formula & case & theory & remark & result \\
\hline
Mn at the Cu(111)/TiN(111) coincidence interface with Ti-terminated TiN & one solute atom per 0.66 nm², matched at 4:3 surface cells, rotated by 30°, TiN strained by -2.4% and -2.4% & DFT (r2SCAN) & this method missed its lab check; an idealized interface, with no sites tried inside the TiN; the conductor would break within itself first & free-surface minus interface segregation energy per solute atom (Rice-Wang, negative = embrittling), with the solute on the TiN fracture surface 0.36 eV; change in work of separation per unit area, solute on the TiN fracture surface 0.09 J m-2 \\
substitutional Ti at the Ni site of the Σ5 (310)[001] symmetric tilt grain boundary in CsCl-type NiAl & one solute atom per 0.78 nm² & DFT (r2SCAN) & not checked against measurements; the host has moments that may be an artifact & Rice-Wang ΔW$_{sep}$ per solute, no solute migration to a better surface site after cleavage (< 0 embrittling) 0.41 eV; change in the Griffith work of interfacial separation due to the solute (solute left at the site where cleavage finds it) 0.08 J m-2; surface segregation energy from a substitutional site in bulk NiAl, solute left at its as-cleaved site (negative if bound) -1.25 eV \\
F_i at the Σ5 (310)[001] STGB of CsCl-type IrAl & one solute atom per 0.85 nm² & DFT (r2SCAN) & not checked against measurements & Rice-Wang ΔW$_{sep}$ per solute, most favorable free-surface site on either side of the fracture (< 0 embrittling) -2.50 eV; ΔW$_{sep}$ (solute at its lowest-energy fracture-surface site) -0.47 J m-2; FS segregation energy of the solute from an interstitial site in bulk IrAl, minimum-energy site on either fracture surface (negative = bound) -6.56 eV \\
B at the Σ3 (111)[1-10] symmetric tilt grain boundary in bcc Mo & one solute atom per 0.69 nm² & DFT-PBEsol & only its sign in r2SCAN was checked against measurements & Rice-Wang ΔW$_{sep}$ per solute, no solute migration to a better surface site after cleavage (< 0 embrittling) 0.98 eV \\
substitutional Mn at the Ru site of the Σ5 (310)[001] symmetric tilt grain boundary in CsCl-type RuAl & one solute atom per 0.84 nm² & DFT-PBEsol & not checked against measurements; the host has moments that may be an artifact & Rice-Wang ΔW$_{sep}$ per solute, most favorable free-surface site on either side of the fracture (< 0 embrittling) -0.80 eV \\
interstitial B at the Σ9 (221)[1-10] symmetric tilt grain boundary in fluorite CoSi2 & one solute atom per 1.27 nm² & DFT-PBEsol & not checked against measurements & Rice-Wang ΔW$_{sep}$ per solute, most favorable free-surface site on either side of the fracture (< 0 embrittling) -0.24 eV \\
Cl substituting for Si at the (112)[1-10] symmetric tilt grain boundary in C11b WSi2 & one solute atom per 0.82 nm² & DFT (r2SCAN) & not checked against measurements & Rice-Wang ΔW$_{sep}$ per solute, most favorable free-surface site on either side of the fracture (< 0 embrittling) -2.97 eV; ΔW$_{sep}$ (solute at its lowest-energy fracture-surface site) -0.58 J m-2; solute segregation energy to the free surface of WSi$_{2}$, substitutional bulk reference, most favourable site on either fracture surface (negative favours segregation) -5.45 eV \\
phosphorus impurity at the (10$\bar{1}$2)[1$\bar{2}$10] symmetric tilt boundary in hexagonal close-packed ruthenium & one solute atom per 0.69 nm² & DFT (r2SCAN) & only its sign was checked against measurements & Rice-Wang ΔW$_{sep}$ per solute, no solute migration to a better surface site after cleavage (< 0 embrittling) -0.16 eV; change in the Griffith work of interfacial separation due to the solute (solute left at the site where cleavage finds it) -0.04 J m-2 \\
Ru-for-Mo substitution at the (112)[1$\bar{1}$0] symmetric tilt grain boundary in MoSi$_{2}$ with the C11b structure & one solute atom per 0.82 nm² & RPBE & not checked against measurements & Rice-Wang ΔW$_{sep}$ per solute, most favorable free-surface site on either side of the fracture (< 0 embrittling) -0.91 eV \\
carbon at the Σ5 (310)[001] symmetric tilt grain boundary in fcc iridium & one solute atom per 0.94 nm² & DFT (r2SCAN) & only its sign was checked against measurements & Rice-Wang ΔW$_{sep}$ per solute, most favorable free-surface site on either side of the fracture (< 0 embrittling) -0.98 eV; ΔW$_{sep}$ (solute at its lowest-energy fracture-surface site) -0.17 J m-2 \\
Al substituting for Si at the coincidence interface of B20 CoSi(001) with Ti-terminated TiN(111) & one solute atom per 1.15 nm², matched at 6:15 surface cells, rotated by 0°, TiN strained by 1.5% and -2.4% & RPBE & the same calculation in r2SCAN missed its lab check; an idealized interface, with no sites tried inside the TiN; the interface was relaxed in a higher electronic state; the conductor would break within itself first & free-surface minus interface segregation energy per solute atom (Rice-Wang, negative = embrittling), with the solute on the TiN fracture surface 2.31 eV \\
interstitial N at the coincidence interface of Si-terminated NiSi2(111) with Si-terminated 3C-SiC(111) & one solute atom per 1.13 nm², matched at 9:13 surface cells, rotated by 13.9°, SiC strained by 2.9% and 2.9% & DFT-PBEsol & the same calculation in r2SCAN missed its lab check; an idealized interface, with no sites tried inside the SiC; the conductor would break within itself first & free-surface minus interface segregation energy per solute atom (Rice-Wang, negative = embrittling), with the solute on the NiSi$_{2}$ fracture surface 0.71 eV \\